Calculated properties

Q: What does HSE06 give for a regular Hf atom (as a self-trapping site) near the interface of amorphous HfO2 on amorphous SiO2 (0.9 Å into the amorphous HfO2 from interface 2, at a site bonded to 5 O) (remark: one site in one model)?
A: The net spin magnetic moment in charge state 0 is 0.00 μ_B.

Task: estimate the HSE06 result for an N dangling bond (backed by three Ga) with S in place of the N near the interface of SiO2 on the polar faces of GaN (1.1 Å into the GaN from interface 2, the N face, (000-1), of GaN against SiO2) (remark: one site in one model).
Answer: net spin magnetic moment in charge state 0 0.00 μ_B, nearest-neighbour distance of the S atom (S–Ga), q = 0 2.219 Å and intrinsic atomic orbital (IAO) partial charge of S in charge state 0 -0.12 e

Task: estimate the HSE06 result for HfO2/Ge(001) interface with a nearby oxygen vacancy (0.4 Å into the amorphous HfO2 from interface 1, the upper (001) face of Ge against HfO2, at a site bonded to 2 Ge + 1 Hf) (remark: one site in one model).
Answer: net spin magnetic moment in charge state -1 1 μ_B, R_min(Ge-Ge) across the vacancy (charge -1) 3.28 Å and largest local magnetic moment by Hirshfeld analysis, on Ge, charge state -1 0.26 μ_B

Task: estimate the HSE06 result for substitutional aluminum on the silicon site in the vicinity of the polar-face 4H-SiC/SiO2 interface (5.9 Å into the 4H-SiC from interface 1, the Si face, (0001), of 4H-SiC against SiO2, at a site bonded to 4 C) (remark: one site in one model).
Answer: net spin magnetic moment in charge state -1 0.00 μ_B, nearest-neighbour distance of the Al atom (Al–C), q = -1 1.935 Å and intrinsic atomic orbital (IAO) partial charge of Al in charge state -1 0.77 e

Q: What does HSE06 give for an O vacancy with 2 N in place of 2 O beside it near the interface of orthorhombic Hf0.5Zr0.5O2(100) on amorphous SiO2 (0.7 Å into the orthorhombic Hf0.5Zr0.5O2 from interface 1) (remark: one site in one model; involves a charge at which two N have bonded as N2 or its anion; the defect moves or rebonds away from this site)?
A: The net spin magnetic moment in charge state +4 is 0.00 μ_B.

Q: What does HSE06 give for N replacing O near the interface of an amorphous SiO2 layer on amorphous InGaZnO4 (6.5 Å into the amorphous InGaZnO4 from interface 1, at a site bonded to 1 Ga + 1 In + 1 Zn) (remark: one site in one model)?
A: The net spin magnetic moment in charge state +2 is 1 μ_B, the nearest-neighbour distance of the N atom (N–O), q = +2 is 1.334 Å, the intrinsic atomic orbital (IAO) partial charge of N in charge state +2 is -0.30 e and the largest local magnetic moment by Hirshfeld analysis, on N, charge state +2 is 0.61 μ_B.

Q: What does HSE06 give for Ga at the Si site near the Si3N4-on-GaN polar-face interfaces (5.6 Å into the amorphous Si3N4 from interface 1, the Ga face, (0001), of GaN against Si3N4, at a site bonded to 4 N) (remark: one site in one model; its depth differs with its charge)?
A: The net spin magnetic moment in charge state +1 is 0.00 μ_B, the nearest-neighbour distance of the Ga atom (Ga–N), q = +1 is 1.832 Å and the intrinsic atomic orbital (IAO) partial charge of Ga in charge state +1 is 0.94 e.

Task: estimate the HSE06 result for an In vacancy near the interface of pseudomorphic In0.5Ga0.5As on InP(001) (2.2 Å into the In0.5Ga0.5As from interface 1, at a site bonded to 4 As) (remark: one site in one model; the defect moves or rebonds away from this site).
Answer: net spin magnetic moment in charge state +2 1 μ_B, R_min(As-As) across the vacancy (charge +2) 2.48 Å and largest local magnetic moment by Hirshfeld analysis, on In, charge state +2 0.23 μ_B

Task: estimate the HSE06 result for C on Si's site near the interface of Al2O3 on 4H-SiC(0001) (3.4 Å into the 4H-SiC from interface 1, the Si face, (0001), of 4H-SiC against Al2O3, at a site bonded to 4 C) (remark: one site in one model).
Answer: net spin magnetic moment in charge state +1 1 μ_B, shortest bond length of the C atom, to C, charge state +1 1.518 Å, intrinsic atomic orbital (IAO) partial charge of C in charge state +1 0.19 e and largest local magnetic moment by Hirshfeld analysis, on C, charge state +1 0.52 μ_B

Q: What does HSE06 give for the Si_2Ge≡Ge• dangling bond with added F, near the SiO2/relaxed Si0.5Ge0.5(001) interface (0.6 Å into the Si0.5Ge0.5 from interface 2) (remark: one site in one model)?
A: The net spin magnetic moment in charge state 0 is 0.00 μ_B, the nearest-neighbour distance of the F atom (F–Ge), q = 0 is 1.751 Å and the intrinsic atomic orbital (IAO) partial charge of F in charge state 0 is -0.53 e.

Q: What does HSE06 give for a Ga dangling bond (backed by three N) with Si in place of the Ga near the interface of HfO2 on GaN(0001) (0.7 Å into the GaN from interface 1, the Ga face, (0001), of GaN against HfO2) (remark: one site in one model)?
A: The net spin magnetic moment in charge state 0 is 0.00 μ_B, the nearest-neighbour distance of the Si atom (Si–N), q = 0 is 1.906 Å and the intrinsic atomic orbital (IAO) partial charge of Si in charge state 0 is 0.69 e.

Q: What does HSE06 give for missing As atom near the interface of an Al2O3 film on In0.5Ga0.5As(110) (7.1 Å into the In0.5Ga0.5As from interface 1, the upper (110) face of In0.5Ga0.5As against Al2O3, at a site bonded to 2 Ga + 2 In) (remark: one site in one model)?
A: The net spin magnetic moment in charge state +1 is 0.00 μ_B and the R_min(In-In) across the vacancy (charge +1) is 3.11 Å.

Q: What does HSE06 give for interstitial Si near the interface of Si4O5N2 on Si(001) (1.2 Å into the Si from interface 1, bonded to 1 N + 1 O + 1 Si at charge +2, bonded to 1 N + 3 Si at charge 0) (remark: one site in one model)?
A: The net spin magnetic moment in charge state 0 is 0.00 μ_B, the nearest-neighbour distance of the Si atom (Si–N), q = 0 is 1.755 Å and the intrinsic atomic orbital (IAO) partial charge of Si in charge state 0 is 0.32 e.

Q: What does HSE06 give for V_O–N complex near the a-HfO2/a-In3GaZn2O8 interface (6.4 Å into the amorphous In3GaZn2O8 from interface 1) (remark: one site in one model; the defect moves or rebonds away from this site; its depth differs with its charge)?
A: The net spin magnetic moment in charge state +4 is 1 μ_B, the nearest-neighbour distance of the N atom (N–O), q = +4 is 1.304 Å, the intrinsic atomic orbital (IAO) partial charge of N in charge state +4 is 0.03 e and the largest local magnetic moment by Hirshfeld analysis, on N, charge state +4 is 0.56 μ_B.

Q: What does HSE06 give for interstitial H atom in the vicinity of the a-La2O3/a-SiO2 interface (1.6 Å into the amorphous La2O3 from interface 2, bonded to 1 La + 1 O at charge +1, bonded to 3 La at charge -1) (remark: one site in one model; the H stays a proton, with its electrons on the stack's own atoms)?
A: The net spin magnetic moment in charge state 0 is 1 μ_B, the nearest-neighbour distance of the H atom (H–O), q = 0 is 0.971 Å, the intrinsic atomic orbital (IAO) partial charge of H in charge state 0 is 0.36 e and the largest local magnetic moment by Hirshfeld analysis, on La, charge state 0 is 0.32 μ_B.

Task: estimate the HSE06 result for the H interstitial near the SiO2/Si(001) interface (model 2) (3.9 Å into the amorphous SiO2 from interface 1, bonded to 1 H at charge +1, bonded to 1 H at charge -1) (remark: one site in one model; its rebonding leaves an atom further out short of a bond; the defect moves or rebonds away from this site).
Answer: net spin magnetic moment in charge state -1 0.00 μ_B, shortest bond length of the H atom, to H, charge state -1 0.744 Å and intrinsic atomic orbital (IAO) partial charge of H in charge state -1 0.01 e

Task: estimate the HSE06+D3(BJ) result for H at an interstitial site near the interface between the MoS2 monolayer and its amorphous Al2O3 overlayer (0.3 Å into the monolayer MoS2 from interface 2, bonded to 1 O at charge +1, bonded to 1 S at charge -1) (remark: one site in one model; its depth differs with its charge).
Answer: net spin magnetic moment in charge state +1 0.00 μ_B, nearest-neighbour distance of the H atom (H–O), q = +1 0.958 Å and intrinsic atomic orbital (IAO) partial charge of H in charge state +1 0.42 e

Q: What does HSE06 give for a V_N–2H complex near the Si3N4/Si(001) interface (3.7 Å into the amorphous Si3N4 from interface 1) (remark: one site in one model; the passivant doesn't stay bonded at the defect)?
A: The net spin magnetic moment in charge state +1 is 0.00 μ_B.

Task: estimate the HSE06 result for a Si vacancy near the interface of Al2O3 on Si(001) (0.4 Å into the Si from interface 2, the lower (001) face of Si against Al2O3, at a site bonded to 2 O + 2 Si) (remark: one site in one model; the carrier is trapped on other atoms nearby; its rebonding leaves an atom further out short of a bond).
Answer: net spin magnetic moment in charge state +1 1 μ_B, d_min(O-Si) across the vacancy, q = +1 1.76 Å and largest local magnetic moment by Hirshfeld analysis, on Si, charge state +1 0.55 μ_B

Task: estimate the HSE06-D3(BJ) on r²SCAN+rVV10 geometries result for one Br atom on free-standing 1H-MoS2 monolayer containing one O_S substitution in the upper S sublayer (at the transition state for passing through) (remark: bonds of the sheet break open; new bonds form within the sheet).
Answer: M_tot (spin) 1 μ_B, max. antiparallel local moment (PAW sphere, absolute value) 0.67 μ_B, magnitude of the largest atomic moment in its PAW sphere 0.70 μ_B and calculated E_gap(Γ) for a sheet supercell of 81 atoms 0.72 eV

Task: estimate the HSE06 result for interstitial H near the interface of pseudomorphic Si on Si0.75Ge0.25(001) (6.8 Å into the Si from interface 1, bonded to 2 Si at charge +1, bonded to 1 Si at charge -1) (remark: one site in one model).
Answer: net spin magnetic moment in charge state 0 1 μ_B, nearest-neighbour distance of the H atom (H–Si), q = 0 1.630 Å, intrinsic atomic orbital (IAO) partial charge of H in charge state 0 -0.11 e and largest local magnetic moment by Hirshfeld analysis, on Si, charge state 0 0.18 μ_B

Task: estimate the HSE06 result for oxygen vacancy near the a-Al2O3/a-SiO2 interface (3.2 Å into the amorphous Al2O3 from interface 2, at a site bonded to 3 Al) (remark: one site in one model).
Answer: net spin magnetic moment in charge state -1 1 μ_B, R_min(Al-Al) across the vacancy (charge -1) 2.58 Å and largest local magnetic moment by Hirshfeld analysis, on Al, charge state -1 0.23 μ_B

Task: estimate the HSE06-D3(BJ) on r²SCAN+rVV10 geometries result for one Ar atom on free-standing graphene with a four-atom hole (one C and its three neighbours) (in its physisorption well).
Answer: M_tot (spin) 1 μ_B

Q: What does HSE06 give for substitutional N on the O site near the interface of Al2SiO5 on GaN(0001) (0.8 Å into the amorphous Al2SiO5 from interface 1, the Ga face, (0001), of GaN against Al2SiO5, at a site bonded to 2 Al + 1 Ga) (remark: one site in one model)?
A: The net spin magnetic moment in charge state +3 is 2 μ_B, the nearest-neighbour distance of the N atom (N–O), q = +3 is 1.236 Å, the intrinsic atomic orbital (IAO) partial charge of N in charge state +3 is -0.13 e and the largest local magnetic moment by Hirshfeld analysis, on N, charge state +3 is 0.99 μ_B.